non-crystalline InGaZnO4 formed by cooling at 3 kelvin per picosecond, Ga atom (neighbours O at 1.83, 1.83, 1.83 and 1.92 Å; nearest metal In at 2.93 Å), quenched structure 7, no defects
functional: HSE06 ΔSCF on r2SCAN geometries
remark: not checked against measurements; a learned potential made the glass
Ga 2p core-level shift (CLS) from the mean Ga binding energy in the pristine film: 0.36 eV